| Compound | Case | Method | Remark | Result |
|---|---|---|---|---|
| an O vacancy near the interface of Al2SiO5 on GaN(0001) | 2.6 Å into the amorphous Al2SiO5 from interface 1, the Ga face, (0001), of GaN against Al2SiO5, at a site bonded to 2 Si | HISS | one site in one model; a metastable level in HSE06; includes a wider rearrangement of the stack; not converged with the cell's size; a lower structure may be missing; the same calculation in HSE06 missed its lab check | transition level above valence band of GaN (+2/+1) 2.90 eV |
| interstitial H near the interface of Si3N4 on the polar faces of GaN | 1.0 Å into the amorphous Si3N4 from interface 1, the Ga face, (0001), of GaN against Si3N4, bonded to 1 N at charge +1, bonded to 1 Si at charge -1 | DFT-HSE06 | one site in one model; the defect moves or rebonds away from this site; this method missed its lab check | transition level above valence band of GaN (+1/-1) 2.90 eV; transition level below conduction band of GaN (+1/-1) 0.31 eV; transition level above valence band of amorphous Si3N4 (+1/-1) 2.40 eV; transition level below conduction band of amorphous Si3N4 (+1/-1) 2.05 eV |
| O_i near the SiO2/GaN(1-100) interface | 5.4 Å into the GaN from interface 1, bonded to 4 Ga at charge +2, bonded to 1 Ga + 1 N at charge 0 | DFT-HSE06 | one site in one model; includes a wider rearrangement of the stack; the defect moves or rebonds away from this site; this method missed its lab check | transition level above valence band of GaN (+2/+1) 1.21 eV; transition level below conduction band of GaN (+2/+1) 2.00 eV; transition level above valence band of amorphous SiO2 (+2/+1) 2.10 eV; transition level below conduction band of amorphous SiO2 (+2/+1) 5.37 eV; transition level above valence band of GaN (+1/0) 1.41 eV; transition level below conduction band of GaN (+1/0) 1.80 eV |
| O_i near the Al2O3/GaN(0001) interface | 5.9 Å into the GaN from interface 1, the Ga face, (0001), of GaN against Al2O3, bonded to 4 Ga at charge +2, bonded to 3 Ga + 1 N at charge 0 | HISS | one site in one model; includes a wider rearrangement of the stack; the defect moves or rebonds away from this site; the same calculation in HSE06 missed its lab check | transition level above valence band of GaN (+2/+1) 1.89 eV; transition level above valence band of GaN (+1/0) 1.93 eV |
| Al vacancy near the heterointerface of Al0.25Ga0.75N grown pseudomorphically on GaN(0001) | 4.2 Å into Al0.25Ga0.75N off interface 1, where GaN presents its Ga face (0001) to Al0.25Ga0.75N, 4×N coordination | DFT-HSE06 | one site in one model; a metastable level; the defect moves or rebonds away from this site; a broken-symmetry spin state; this method missed its lab check | transition level above valence band of GaN (+2/+1) 1.07 eV; transition level below conduction band of GaN (+2/+1) 2.15 eV; transition level above valence band of Al0.25Ga0.75N (+2/+1) 1.24 eV; transition level below conduction band of Al0.25Ga0.75N (+2/+1) 2.47 eV |
| oxygen vacancy near the HfO2/GaN(0001) interface | a-HfO2/GaN(0001) Ga-face, interface 1, 3.0 Å into the a-HfO2, site bonded to 3 Hf | DFT-r2SCAN | one site in one model; one charge is only metastable; the glass itself may hold the carrier; includes a wider rearrangement of the stack; the defect moves or rebonds away from this site; a lower structure may be missing; the same calculation in HSE06 missed its lab check | transition level above valence band of GaN (+2/+1) 3.33 eV |